Relaxed structures from a DFT study of these cases:
- an O vacancy with added S near the interface of amorphous Al2O3 on amorphous SiO2
- an O vacancy near the interface of amorphous Al2O3 on amorphous SiO2

They can include metastable forms and reference structures, such as a clean host or a free molecule. Learned potentials proposed many of the starting structures, and made any amorphous part.

A periodic cell (Al52O147SSi35, charge +4), relaxed in r2SCAN:
235
Lattice="11 0 0 0 11 0 0 0 24.3453" pbc="T T T"
Al 2.423 8.385 0.017
Al 5.349 1.02 0.122
Al 2.49 2.914 0.131
O 2.877 6.354 0.177
Si 7.125 7.423 0.221
O 4.218 8.713 0.344
O 1.035 1.955 0.361
Si 8.889 5.16 0.413
O 4.059 2.165 0.506
Al 5.99 4.816 0.569
O 2.39 10.286 0.569
Al 0.899 0.213 0.728
Al 10.523 2.824 0.83
O 9.431 1.565 1.189
O 7.647 4.361 1.151
O 6.062 6.551 1.151
Al 9.85 7.771 1.195
O 8.099 8.319 1.218
O 9.556 6.05 1.643
Al 3.854 10.024 1.582
O 5.15 0.214 1.732
O 1.868 7.997 1.663
O 2.612 3.705 1.774
Al 2.379 6.319 1.909
O 5.424 4.111 2.067
Al 4.157 2.953 2.172
O 10.895 3.569 2.401
O 0.63 10.883 2.482
Al 8.5 1.291 2.586
O 10.533 8.543 2.556
Al 7.425 9.113 2.786
Al 1.284 9.207 2.827
O 7.505 10.858 2.793
O 1.166 5.553 2.948
Al 5.423 6.804 2.876
O 5.819 8.482 2.932
Al 7.101 4.128 2.987
Al 10.307 5.177 3.008
O 7.088 2.297 3.127
Al 1.508 3.703 3.206
O 3.677 6.455 3.163
O 3.07 9.893 3.15
Al 5.925 0.879 3.26
O 4.396 2.001 3.636
O 8.734 4.445 3.714
Al 0.321 0.867 3.901
O 6.342 5.626 3.906
O 9.621 1.414 3.969
O 1.597 2.048 3.974
O 8.42 8.409 4.054
Al 10.223 8.035 4.275
O 2.758 4.098 4.441
O 10.177 6.291 4.377
O 1 8.567 4.468
Al 3.855 10.325 4.649
O 5.548 10.822 4.669
Al 3.023 5.788 4.751
Al 3.157 2.376 5.003
Al 9.4 2.439 5.395
O 10.764 3.546 5.448
Al 9.13 5.21 5.408
O 0.265 10.906 5.442
O 3.017 0.575 5.603
O 3.556 8.866 5.619
Al 6.189 5.969 5.72
Al 7.817 8.227 5.716
O 4.375 5.749 5.823
Al 1.88 8.383 5.936
O 7.965 6.429 5.981
O 8.345 3.672 6.105
O 1.966 6.632 6.111
O 6.062 7.772 6.053
O 7.992 10.033 6.083
Al 6.505 0.015 6.19
O 9.94 8.439 6.152
Al 9.704 10.452 6.391
O 6.54 1.66 6.534
Al 1.614 0.189 6.567
O 9.533 1.266 6.695
O 3.507 3.014 6.724
O 10.18 5.588 6.893
Al 4.741 8.568 6.868
O 6.082 4.638 7.011
Al 7.02 3.167 7.109
Al 10.905 4.03 7.115
Al 4.332 4.594 7.266
O 1.671 9.554 7.348
O 5.705 9.975 7.313
Al 10.047 7.207 7.491
O 1.263 1.478 7.707
O 1.498 4.288 7.735
Al 1.891 5.993 7.807
O 10.054 10.512 8.182
Al 10.506 1.313 8.264
Al 2.487 2.849 8.264
O 3.566 5.917 8.343
O 10.098 3.09 8.431
O 0.566 7.074 8.478
O 8.836 8.035 8.528
O 3.991 8.786 8.501
O 7.22 3.208 8.914
O 4.216 3.672 9.041
Al 2.438 9.424 8.995
Al 5.706 9.513 9.029
O 8.698 5.515 9.18
Al 8.965 9.662 9.243
Al 7.717 6.911 9.332
Al 8.821 3.847 9.364
O 6.149 7.763 9.479
O 7.337 10.113 9.607
O 5.091 0.081 9.731
Al 5.788 3.628 9.896
O 1.928 2.728 9.985
O 2.446 10.874 9.993
Al 3.77 5.358 10.125
O 10.835 1.094 10.172
O 1.78 5.46 10.194
Al 0.803 6.92 10.238
O 1.979 8.237 10.315
O 8.273 1.242 10.42
Al 6.655 0.565 10.528
O 5.674 5.281 10.464
Al 1.634 1.228 10.868
Si 9.616 1.636 11.119
O 9.528 3.388 11.077
O 4.027 6.876 11.144
O 7.787 7.033 11.096
S 10.392 9.445 11.05
Al 4.051 10.834 11.144
O 6.006 2.481 11.234
Al 5.864 6.993 11.206
O 10.369 7.684 11.206
Al 1.652 3.952 11.303
O 3.39 4.159 11.744
Si 2.975 7.998 11.658
O 3.728 9.336 11.938
O 5.831 10.958 11.994
O 3.115 1.008 12.085
Si 8.995 7.19 12.126
O 0.914 2.317 12.265
O 0.926 4.945 12.546
O 9.515 5.758 12.547
O 9.743 1.142 12.635
O 7.598 4.068 12.63
Si 9.177 4.214 12.566
O 1.945 7.368 12.719
Si 6.407 2.998 12.768
O 6.035 7.768 12.789
O 8.605 8.195 13.286
Si 3.676 4.044 13.372
Si 10.786 2.105 13.475
O 5.271 3.863 13.503
Si 6.104 0.263 13.567
O 6.902 1.691 13.585
Si 1.593 5.989 13.563
Si 3.236 1.119 13.736
O 9.972 3.475 13.718
Si 7.045 8.405 13.862
O 3.033 2.7 14.038
O 3.007 5.335 14.09
O 4.663 0.555 14.225
O 6.889 10.008 14.16
O 2.133 0.174 14.419
O 0.54 6.417 14.685
O 0.069 1.532 14.917
O 7.003 7.687 15.29
Si 1.105 0.511 15.631
Si 10.924 6.485 16.175
O 0.362 10.223 16.184
O 9.727 5.41 16.398
O 10.282 7.941 16.475
O 1.878 1.264 16.798
Si 6.834 7.831 16.888
O 1.133 6.206 17.189
O 5.352 7.305 17.241
Si 10.676 9.273 17.296
O 7.078 9.402 17.32
O 8.109 1.174 17.589
O 1.698 3.691 17.644
O 7.749 6.704 17.598
Si 8.797 5.488 17.737
O 8.141 3.994 17.932
O 3.118 8.239 17.922
O 9.442 9.997 18.017
Si 1.883 2.175 18.115
Si 7.951 10.578 18.079
Si 1.858 5.193 18.2
O 3.417 5.634 18.235
Si 4.182 7.065 18.294
O 0.651 8.906 18.52
Si 7.976 2.506 18.57
O 3.302 1.969 18.87
O 9.735 6.011 18.959
Si 2.165 8.954 19.01
O 0.74 1.666 19.179
O 6.5 2.26 19.237
O 2.627 10.47 19.198
O 7.299 10.753 19.567
O 1.127 5.237 19.656
O 9.04 2.433 19.821
O 4.695 7.244 19.834
Si 3.326 0.729 19.913
O 4.827 0.342 20.242
Si 6.318 0.915 20.15
Si 10.691 5.726 20.235
O 2.327 8.114 20.384
Si 0.788 1.345 20.78
O 9.777 4.684 21.064
Si 3.672 7.511 21.066
O 2.359 1.128 21.179
Si 9.588 3.116 21.194
O 10.902 0.089 21.274
O 10.986 6.845 21.332
O 0.07 2.561 21.569
O 6.615 1.365 21.654
O 3.358 6.189 21.915
O 4.295 8.631 22.049
O 9.889 8.959 22.134
O 8.565 2.83 22.413
Si 10.066 10.506 22.547
Si 0.006 7.854 22.571
O 8.638 0.218 22.755
Si 7.699 1.523 22.827
O 1.499 8.374 22.911
O 2.456 4.076 23.246
Si 3.42 5.354 23.288
Si 5.074 9.162 23.327
O 5.151 10.736 23.357
O 6.486 8.376 23.473
O 4.944 4.886 23.593
O 8.011 6.235 23.869
O 10.493 7.339 24.017
O 10.807 10.514 23.968
O 6.877 1.773 24.187
O 9.99 4.173 24.202

A periodic cell (Al52O147SSi35, charge +4), relaxed in r2SCAN:
235
Lattice="11 0 0 0 11 0 0 0 24.3453" pbc="T T T"
Al 2.425 8.32 0.042
Al 5.351 0.963 0.136
Al 2.499 2.873 0.144
O 2.865 6.311 0.185
Si 7.112 7.377 0.241
O 1.053 1.896 0.365
Si 8.876 5.107 0.394
O 4.223 8.653 0.362
O 4.071 2.127 0.515
Al 5.974 4.78 0.561
O 2.407 10.22 0.584
Al 0.925 0.148 0.736
Al 10.527 2.758 0.8
O 7.633 4.306 1.129
O 9.422 1.511 1.163
O 6.048 6.503 1.17
Al 9.832 7.731 1.233
O 8.073 8.257 1.265
O 9.558 5.991 1.614
Al 3.853 9.95 1.615
O 5.136 0.156 1.746
O 1.856 7.924 1.688
O 2.613 3.655 1.798
Al 2.378 6.242 1.927
O 5.421 4.074 2.069
Al 4.161 2.905 2.183
O 10.898 3.491 2.374
O 0.64 10.787 2.479
Al 8.49 1.207 2.555
O 10.515 8.477 2.611
Al 7.396 9.039 2.847
O 7.486 10.785 2.795
O 1.146 5.468 2.938
Al 5.409 6.722 2.908
Al 1.275 9.11 2.875
Al 7.101 4.062 2.968
Al 10.312 5.107 2.961
O 5.787 8.406 2.992
O 7.093 2.231 3.114
Al 1.49 3.614 3.237
O 3.66 6.362 3.197
O 3.075 9.79 3.186
Al 5.918 0.816 3.271
O 4.417 1.958 3.644
O 8.749 4.365 3.668
Al 0.336 0.777 3.889
O 9.628 1.309 3.924
O 1.635 1.933 3.933
O 6.378 5.563 3.919
O 8.391 8.37 4.124
O 10.15 6.23 4.311
Al 10.198 7.975 4.344
O 2.712 4.012 4.492
O 0.997 8.465 4.525
Al 3.87 10.192 4.694
O 5.545 10.775 4.695
Al 3.015 5.699 4.814
Al 3.175 2.272 4.999
Al 9.417 2.381 5.312
O 10.833 3.421 5.306
Al 9.146 5.149 5.355
O 0.262 10.814 5.433
O 3.007 0.461 5.607
O 3.56 8.746 5.683
O 4.437 5.611 5.777
Al 6.237 5.899 5.755
Al 7.888 8.173 5.838
O 8.387 3.613 6.045
O 8.01 6.346 5.986
Al 1.868 8.255 6.004
O 1.989 6.526 6.212
O 6.108 7.67 6.234
O 9.863 8.315 6.209
O 7.979 10.007 6.157
Al 6.485 10.978 6.229
Al 9.702 10.421 6.367
Al 1.61 0.061 6.576
O 9.553 1.252 6.644
O 6.579 1.612 6.618
O 3.601 2.874 6.71
O 10.3 5.473 6.746
Al 0.031 3.93 6.958
O 6.142 4.564 7.05
Al 4.73 8.472 6.967
Al 7.128 3.117 7.134
Al 4.377 4.505 7.245
O 5.639 9.946 7.323
O 1.635 9.441 7.398
O 1.612 4.175 7.595
O 1.262 1.392 7.669
Al 9.821 6.887 7.656
Al 1.884 5.879 7.977
Al 10.503 1.324 8.228
Al 2.52 2.73 8.184
O 10.04 10.538 8.155
O 3.673 5.913 8.26
O 10.193 3.107 8.357
O 8.627 8.076 8.434
O 3.965 8.783 8.582
O 8.671 5.681 8.746
O 0.379 6.858 8.656
O 7.43 3.207 8.947
O 4.316 3.655 9.015
Al 8.827 9.683 9.04
Al 2.381 9.329 9.069
Al 5.642 9.628 9.067
Al 9.004 4.044 9.282
Al 7.591 6.935 9.325
O 7.314 10.339 9.516
O 6.135 7.922 9.634
O 5.066 0.207 9.737
Al 5.924 3.657 9.815
O 1.931 2.659 9.88
O 1.919 5.344 9.876
Al 3.857 5.312 10.017
O 2.395 10.827 10.001
O 10.812 0.949 10.254
O 5.778 5.338 10.331
Al 0.791 6.674 10.43
O 1.94 8.075 10.393
Al 6.628 0.67 10.613
S 10.444 9.445 10.736
Al 1.609 1.234 10.845
O 9.71 4.19 10.876
O 8.291 1.023 11.145
Al 1.599 3.991 11.104
O 7.826 6.907 11.086
Al 4.012 10.878 11.106
O 6.031 2.487 11.155
O 4.024 6.745 11.198
Al 5.852 7.014 11.245
O 10.314 7.812 11.326
Si 9.737 0.513 11.429
O 3.31 4.131 11.637
Si 3.054 7.973 11.648
O 3.912 9.269 11.667
O 5.725 0.042 12.026
O 0.933 5.605 12.027
O 2.99 0.932 12.111
O 0.953 2.588 12.173
Si 8.935 7.278 12.196
O 7.591 4.1 12.433
Si 9.161 4.413 12.385
Si 6.408 3.065 12.691
O 6.031 7.78 12.818
O 10.294 0.806 12.886
O 9.365 5.931 12.909
O 2.199 7.647 12.972
Si 3.626 4.028 13.245
O 8.516 8.463 13.164
O 5.236 3.979 13.329
Si 10.896 2.247 13.415
O 9.873 3.464 13.451
Si 1.591 6.212 13.45
Si 6.011 0.341 13.594
O 6.772 1.789 13.618
Si 3.165 1.101 13.755
O 2.812 5.253 13.924
Si 7.004 8.511 13.867
O 3.077 2.695 13.991
O 6.804 10.098 14.193
O 4.563 0.513 14.272
O 2.014 0.234 14.454
O 0.499 6.422 14.585
O 0.268 1.983 14.945
O 7.053 7.766 15.282
Si 1.02 0.719 15.649
Si 10.93 6.558 16.102
O 0.081 10.521 16.132
O 9.727 5.503 16.371
O 10.366 8.057 16.354
O 1.876 1.262 16.876
Si 6.846 7.88 16.881
O 1.145 6.253 17.105
O 5.372 7.329 17.228
Si 10.655 9.394 17.221
O 7.051 9.453 17.324
O 8.146 1.193 17.606
O 1.704 3.734 17.623
O 7.766 6.755 17.589
Si 8.816 5.54 17.724
O 8.195 4.027 17.931
O 3.177 8.327 17.919
Si 1.854 5.251 18.143
O 9.406 9.941 18.07
Si 7.947 10.601 18.098
Si 1.892 2.235 18.15
O 3.41 5.694 18.173
Si 4.194 7.11 18.281
O 0.725 9.05 18.366
Si 8.005 2.538 18.573
O 3.31 2.039 18.907
O 9.746 6.072 18.947
Si 2.192 9.027 18.986
O 0.751 1.761 19.231
O 6.523 2.302 19.233
O 2.635 10.532 19.264
O 1.133 5.308 19.605
O 7.293 10.788 19.582
O 9.046 2.443 19.841
O 4.669 7.238 19.837
Si 3.335 0.801 19.953
Si 6.327 0.965 20.155
Si 10.698 5.759 20.218
O 4.835 0.401 20.258
O 2.301 8.138 20.344
Si 0.804 1.399 20.822
O 9.789 4.698 21.028
Si 3.626 7.503 21.056
O 2.378 1.212 21.223
Si 9.577 3.14 21.213
O 10.956 0.101 21.274
O 10.988 6.843 21.352
O 0.042 2.572 21.637
O 6.613 1.4 21.665
O 3.306 6.174 21.907
O 4.27 8.593 22.063
O 9.909 8.977 22.106
O 8.527 2.879 22.42
Si 10.093 10.522 22.528
Si 10.998 7.861 22.585
O 8.675 0.261 22.716
Si 7.703 1.538 22.833
O 1.501 8.344 22.934
O 2.454 4.037 23.258
Si 3.404 5.328 23.277
Si 5.065 9.114 23.338
O 5.156 10.688 23.362
O 6.48 8.331 23.488
O 4.934 4.875 23.578
O 7.993 6.193 23.871
O 10.45 7.372 24.025
O 10.816 10.504 23.958
O 6.88 1.724 24.203
O 9.988 4.123 24.192

A periodic cell (Al52O147SSi35, charge +4), relaxed in r2SCAN:
235
Lattice="11 0 0 0 11 0 0 0 24.3453" pbc="T T T"
Al 2.453 8.291 0.039
Al 5.338 0.967 0.146
Al 2.526 2.911 0.144
O 2.884 6.308 0.176
Si 7.137 7.366 0.211
O 4.256 8.623 0.34
O 1.098 1.911 0.371
Si 8.907 5.1 0.397
O 4.083 2.152 0.539
Al 6.013 4.774 0.573
O 2.456 10.196 0.575
Al 0.999 0.156 0.708
Al 10.562 2.771 0.782
O 9.391 1.546 1.021
O 7.671 4.299 1.151
O 6.09 6.499 1.163
Al 9.848 7.707 1.226
O 8.099 8.258 1.221
O 9.569 5.97 1.638
Al 3.9 9.899 1.617
O 5.133 0.153 1.744
O 1.886 7.91 1.691
O 2.647 3.751 1.775
Al 2.402 6.216 1.932
O 5.455 4.099 2.093
Al 4.172 2.956 2.197
O 10.949 3.521 2.336
Al 8.493 1.223 2.438
O 0.673 10.813 2.444
O 10.525 8.512 2.57
O 7.493 10.807 2.72
Al 1.288 9.127 2.844
Al 7.393 9.067 2.768
Al 5.451 6.734 2.898
O 5.776 8.442 2.907
Al 7.131 4.066 2.989
Al 10.346 5.098 2.997
O 1.186 5.509 3.025
O 7.109 2.231 3.097
Al 5.93 0.834 3.243
Al 1.515 3.656 3.226
O 3.709 6.372 3.182
O 3.078 9.806 3.17
O 4.433 1.98 3.637
O 8.808 4.196 3.741
Al 0.345 0.831 3.836
O 9.666 1.383 3.759
O 1.668 1.964 3.892
O 6.435 5.597 3.942
O 8.367 8.409 4.057
O 10.039 6.284 4.252
Al 10.179 8.014 4.293
O 2.781 4.03 4.457
O 0.973 8.509 4.499
Al 3.862 10.259 4.66
O 5.546 10.82 4.679
Al 3.026 5.729 4.779
Al 3.182 2.308 4.993
Al 9.345 2.617 5.015
O 10.893 3.46 5.247
Al 9.079 5.27 5.355
O 0.259 10.872 5.386
O 3.015 0.515 5.596
O 3.542 8.817 5.643
O 4.402 5.672 5.831
Al 6.202 5.949 5.777
Al 7.836 8.257 5.752
Al 1.861 8.309 5.966
O 8.392 3.729 6.079
O 7.986 6.455 6.071
O 1.995 6.571 6.143
O 6.064 7.756 6.097
O 9.824 8.414 6.146
O 7.937 10.073 6.068
Al 6.472 0.064 6.216
Al 9.651 10.479 6.241
O 9.455 1.347 6.338
Al 1.6 0.12 6.538
O 6.547 1.695 6.648
O 3.51 2.937 6.718
O 10.308 5.562 6.671
Al 10.983 4.006 6.893
Al 4.737 8.562 6.893
O 6.1 4.615 7.079
Al 7.138 3.2 7.154
Al 4.33 4.531 7.29
O 5.665 10 7.311
O 1.647 9.512 7.357
O 1.195 1.471 7.592
Al 9.805 6.974 7.571
O 1.515 4.229 7.666
Al 10.395 1.461 7.845
Al 1.828 5.945 7.866
O 9.976 10.73 8.05
Al 2.452 2.788 8.256
O 10.102 3.143 8.266
O 3.528 5.843 8.364
O 0.427 6.985 8.467
O 8.751 8.182 8.497
O 4.004 8.764 8.518
O 8.748 5.747 8.746
O 7.404 3.288 8.969
O 4.22 3.583 9.021
Al 2.442 9.389 8.998
Al 5.702 9.593 9.041
Al 8.929 9.807 9.079
Al 8.996 4.092 9.308
Al 7.718 7.028 9.361
O 7.356 10.362 9.502
O 6.191 7.901 9.616
O 5.061 0.078 9.788
Al 5.845 3.621 9.827
O 1.776 2.639 9.938
O 2.433 10.844 9.989
Al 3.714 5.271 10.141
O 1.679 5.417 10.141
Al 0.679 6.879 10.233
O 1.939 8.157 10.249
O 5.627 5.257 10.403
Al 6.606 0.613 10.648
O 10.841 0.603 10.586
S 10.514 9.63 10.833
Al 1.622 1.181 10.931
O 9.783 4.129 10.879
O 5.996 2.397 11.122
O 7.784 6.763 11.099
O 10.264 7.57 11.148
O 8.256 0.977 11.243
O 3.989 6.801 11.153
Al 5.836 6.938 11.224
Al 4.008 10.786 11.174
Al 1.434 3.928 11.251
O 3.247 4.106 11.648
Si 2.921 7.935 11.605
Si 9.629 0.421 11.712
O 3.668 9.269 11.904
O 3.054 0.946 12.124
Si 8.977 7.158 12.137
O 5.711 10.944 12.054
O 0.871 2.341 12.254
O 7.624 4.003 12.299
Si 9.203 4.333 12.395
Si 6.433 3.005 12.639
O 0.825 4.958 12.559
O 1.87 7.353 12.668
O 6.027 7.766 12.777
O 9.327 5.844 12.961
O 8.543 8.386 13.071
O 10.105 0.706 13.188
Si 3.665 4.045 13.247
O 5.275 3.938 13.265
Si 10.835 2.152 13.538
O 9.766 3.325 13.495
Si 1.573 5.985 13.537
Si 6.02 0.291 13.61
O 6.782 1.739 13.588
Si 3.194 1.123 13.769
Si 7.044 8.461 13.81
O 3.095 2.719 14
O 3.018 5.339 13.977
O 6.851 10.05 14.173
O 4.584 0.514 14.304
O 2.028 0.267 14.467
O 0.629 6.428 14.74
O 0.284 1.994 15.064
O 7.099 7.734 15.247
Si 1.07 0.719 15.703
Si 10.972 6.553 16.197
O 0.146 10.506 16.182
O 9.775 5.479 16.428
O 10.37 8.046 16.424
Si 6.882 7.855 16.844
O 1.955 1.243 16.921
O 5.397 7.32 17.203
O 1.139 6.28 17.265
O 7.097 9.425 17.307
Si 10.682 9.393 17.263
O 8.15 1.181 17.632
O 7.785 6.734 17.586
O 1.758 3.728 17.658
Si 8.833 5.518 17.753
O 3.204 8.319 17.913
O 8.196 4.011 17.959
O 9.431 9.954 18.103
Si 7.958 10.583 18.108
Si 1.938 2.228 18.185
Si 1.885 5.233 18.222
O 3.44 5.691 18.231
Si 4.232 7.107 18.275
O 0.746 9.051 18.415
Si 8.015 2.523 18.602
O 3.339 2.034 18.976
O 9.746 6.037 18.997
Si 2.226 9.011 18.995
O 0.776 1.751 19.245
O 6.536 2.28 19.27
O 2.684 10.51 19.283
O 7.284 10.755 19.585
O 1.149 5.233 19.679
O 4.732 7.261 19.824
O 9.058 2.436 19.87
Si 3.352 0.779 20.001
Si 6.344 0.937 20.187
O 4.851 0.389 20.328
Si 10.713 5.725 20.258
O 2.341 8.101 20.338
Si 0.803 1.367 20.831
Si 3.685 7.505 21.044
O 9.799 4.681 21.086
O 10.93 0.072 21.241
Si 9.593 3.12 21.248
O 2.368 1.161 21.258
O 0.01 6.836 21.361
O 6.661 1.377 21.69
O 0.052 2.537 21.662
O 3.385 6.181 21.906
O 4.297 8.622 22.037
O 9.911 8.951 22.151
O 8.547 2.857 22.458
Si 10.108 10.503 22.526
Si 0.018 7.842 22.602
O 8.687 0.227 22.763
Si 7.73 1.516 22.881
O 1.518 8.347 22.935
O 2.49 4.043 23.229
Si 3.445 5.33 23.274
Si 5.091 9.111 23.324
O 5.184 10.685 23.372
O 6.501 8.311 23.454
O 4.966 4.861 23.596
O 8.019 6.171 23.862
O 10.88 10.524 23.931
O 10.493 7.321 24.038
O 6.875 1.721 24.231
O 10.021 4.136 24.169

A periodic cell (Al52O147SSi35, charge +2), relaxed in r2SCAN:
235
Lattice="11 0 0 0 11 0 0 0 24.3453" pbc="T T T"
Al 5.349 0.95 0.141
Al 2.404 8.281 0.053
Al 2.515 2.876 0.165
O 2.877 6.272 0.204
Si 7.134 7.353 0.246
O 1.085 1.893 0.399
Si 8.931 5.096 0.429
O 4.212 8.612 0.364
O 4.078 2.119 0.551
Al 6.029 4.753 0.576
O 2.398 10.189 0.601
Al 0.922 0.141 0.73
Al 10.55 2.76 0.824
O 9.434 1.514 1.112
O 7.685 4.291 1.179
O 6.077 6.48 1.182
Al 9.859 7.69 1.243
O 8.096 8.233 1.266
Al 3.85 9.924 1.603
O 5.132 0.125 1.75
O 9.571 5.96 1.692
O 1.855 7.881 1.709
O 2.643 3.704 1.805
Al 2.397 6.197 1.948
O 5.461 4.062 2.089
Al 4.178 2.922 2.203
O 10.955 3.509 2.384
Al 8.502 1.198 2.484
O 0.652 10.782 2.482
O 10.513 8.48 2.611
Al 7.411 9.035 2.82
O 7.493 10.778 2.762
Al 5.446 6.699 2.907
Al 1.271 9.1 2.863
Al 7.141 4.038 2.996
Al 10.355 5.075 3.043
O 5.812 8.389 2.993
O 7.103 2.202 3.119
O 1.228 5.49 3.101
O 3.706 6.351 3.186
O 3.08 9.771 3.184
Al 5.931 0.797 3.25
Al 1.516 3.616 3.262
O 4.431 1.94 3.645
O 8.796 4.173 3.789
Al 0.334 0.798 3.865
O 9.642 1.332 3.855
O 1.659 1.924 3.939
O 6.429 5.562 3.936
O 8.391 8.422 4.129
O 10.068 6.253 4.305
Al 10.186 7.98 4.337
O 2.786 3.981 4.489
O 0.981 8.482 4.527
Al 3.865 10.2 4.679
O 5.544 10.779 4.694
Al 2.979 5.695 4.764
Al 3.19 2.262 5
Al 9.372 2.593 5.086
O 10.887 3.496 5.257
Al 9.104 5.238 5.391
O 0.253 10.834 5.418
O 3.016 0.459 5.621
O 3.534 8.772 5.691
O 4.398 5.646 5.774
Al 6.2 5.93 5.753
Al 7.863 8.22 5.82
O 7.968 6.408 6.043
Al 1.848 8.264 5.999
O 8.428 3.704 6.147
Al 6.456 0.026 6.229
O 1.966 6.54 6.213
O 6.073 7.719 6.207
O 9.836 8.342 6.216
O 7.947 10.053 6.154
Al 9.649 10.539 6.28
O 9.516 1.372 6.457
Al 1.596 0.069 6.559
O 6.545 1.654 6.647
O 3.577 2.88 6.73
O 10.296 5.546 6.758
Al 0.005 3.998 6.906
Al 4.71 8.508 6.96
Al 7.124 3.158 7.136
O 6.107 4.587 7.05
Al 4.341 4.53 7.229
O 5.62 9.982 7.329
O 1.614 9.459 7.403
O 1.226 1.423 7.628
O 1.576 4.201 7.597
Al 9.828 6.97 7.642
Al 10.437 1.432 8.005
Al 1.858 5.906 7.966
O 9.976 10.685 8.088
Al 2.474 2.754 8.178
O 10.176 3.157 8.333
O 3.64 5.927 8.274
O 8.677 8.156 8.494
O 3.957 8.801 8.588
O 0.384 6.912 8.655
O 8.668 5.742 8.764
O 7.416 3.251 8.959
O 4.284 3.672 9.03
Al 8.854 9.785 9.041
Al 2.367 9.34 9.063
Al 5.639 9.652 9.064
Al 8.988 4.095 9.267
Al 7.622 7.015 9.337
O 7.311 10.38 9.519
O 6.133 7.948 9.638
O 5.053 0.217 9.748
Al 5.897 3.678 9.812
O 1.882 2.663 9.883
O 1.877 5.355 9.886
Al 3.82 5.317 10.021
O 2.391 10.84 9.993
O 10.81 0.895 10.379
O 5.731 5.339 10.367
Al 0.763 6.7 10.427
O 1.921 8.099 10.403
Al 6.61 0.688 10.629
Al 1.576 1.231 10.849
S 10.447 9.509 10.782
O 9.688 4.2 10.877
Al 1.554 3.998 11.11
O 7.792 6.909 11.098
Al 3.986 10.888 11.106
O 8.259 1.026 11.207
O 6.013 2.501 11.155
O 3.996 6.765 11.2
Al 5.832 7.013 11.243
O 10.272 7.817 11.282
Si 9.704 0.528 11.521
O 3.268 4.135 11.64
Si 3.027 7.988 11.66
O 3.878 9.289 11.698
O 5.694 0.057 12.033
O 0.902 5.62 12.036
O 2.959 0.939 12.114
O 0.924 2.6 12.206
Si 8.918 7.296 12.187
O 7.581 4.096 12.449
Si 9.146 4.429 12.389
Si 6.382 3.077 12.692
O 6.01 7.785 12.82
O 9.34 5.95 12.906
O 10.217 0.844 12.99
O 2.171 7.654 12.982
Si 3.6 4.037 13.243
O 8.494 8.479 13.157
O 5.211 4.003 13.315
Si 10.876 2.277 13.462
O 9.868 3.508 13.475
Si 1.56 6.219 13.461
Si 5.973 0.344 13.604
O 6.717 1.802 13.634
Si 3.13 1.105 13.76
O 2.788 5.26 13.925
Si 6.984 8.511 13.876
O 3.073 2.7 13.995
O 6.777 10.102 14.191
O 4.521 0.498 14.277
O 1.964 0.257 14.453
O 0.476 6.42 14.601
O 0.262 2.025 14.991
O 7.045 7.767 15.286
Si 0.997 0.735 15.682
Si 10.915 6.553 16.13
O 0.059 10.535 16.156
O 9.715 5.496 16.389
O 10.368 8.061 16.357
O 1.884 1.261 16.889
Si 6.836 7.863 16.899
O 1.138 6.234 17.114
O 5.363 7.296 17.217
Si 10.645 9.391 17.248
O 7.038 9.44 17.331
O 8.146 1.179 17.627
O 1.7 3.719 17.641
O 7.765 6.743 17.591
Si 8.812 5.528 17.758
O 3.186 8.336 17.916
O 8.198 4.011 17.961
O 9.392 9.922 18.089
Si 7.933 10.59 18.121
Si 1.883 2.222 18.183
Si 1.841 5.238 18.171
O 3.394 5.69 18.184
Si 4.184 7.109 18.278
O 0.729 9.038 18.369
Si 7.999 2.517 18.617
O 3.302 2.028 18.93
O 9.757 6.076 18.956
Si 2.197 9.013 18.994
O 0.74 1.729 19.242
O 6.512 2.287 19.253
O 2.625 10.521 19.279
O 1.114 5.279 19.623
O 7.269 10.77 19.595
O 4.676 7.222 19.831
O 9.04 2.405 19.875
Si 3.324 0.783 19.977
Si 6.322 0.959 20.193
O 4.825 0.397 20.276
Si 10.676 5.732 20.251
O 2.311 8.109 20.34
Si 0.78 1.365 20.845
O 9.751 4.673 21.034
Si 3.633 7.487 21.056
O 2.363 1.197 21.239
O 10.956 0.053 21.273
Si 9.57 3.114 21.25
O 10.989 6.812 21.375
O 0.045 2.557 21.644
O 6.615 1.348 21.703
O 3.354 6.155 21.92
O 4.295 8.578 22.05
O 9.897 8.929 22.16
O 8.541 2.851 22.47
Si 10.096 10.477 22.54
Si 10.998 7.824 22.622
O 8.68 0.224 22.735
Si 7.717 1.508 22.856
O 1.512 8.291 22.944
O 2.502 4.011 23.253
Si 3.438 5.309 23.293
Si 5.058 9.085 23.348
O 5.125 10.658 23.395
O 6.48 8.306 23.507
O 4.97 4.859 23.607
O 8.008 6.153 23.901
O 10.843 10.485 23.956
O 10.474 7.28 24.06
O 6.877 1.699 24.228
O 10.049 4.139 24.219
